First-principles data

Within HSE, an O atom (bonded to 2 Si at 1.61 to 1.63 Å with an angle of 171°; 2.7 Å from the defect's centre; 1.4 Å into the amorphous SiO2 from the interface at the C face (000-1) of 4H-SiC) at a C dangling bond (backed by three Si) with added F (charge 0; 0.2 Å into the 4H-SiC from the interface at the C face (000-1) of 4H-SiC) in a stack of nitrided SiO2 on the polar faces of 4H-SiC (remark: one small model of the interface) is found to have a q_O (IAO, ground state) of -0.91 e.
Within HSE, an O atom (bonded to 1 W at 1.78 Å and 1 Zn at 2.15 Å with an angle of 102°; bonded to the added W; 6.3 Å into the amorphous In3GaZn2O8 from the other interface) at W on In's site with added H (charge +3; spin moment 1 μB; 7.0 Å into the amorphous In3GaZn2O8 from the interface) in a stack of non-crystalline Al₂O₃ layer over a non-crystalline In₃GaZn₂O₈ underlayer (remark: one small model of the interface; includes a wider rearrangement of the stack) is found to have a q_O (IAO, ground state) of -0.74 e.